Calculated properties

At the rev-vdW-DF2 level, CH$_{3}$O on Cl-precovered Mo(321) (7.2 Cl/nm²) (surface cell area 1.11 nm²) shows a shortest O-Mo distance (adsorbate O, surface Mo) of 2.04 Å, a C–H bond length in the adsorbate of 1.10 Å and a C–O bond length in the adsorbate of 1.43 Å.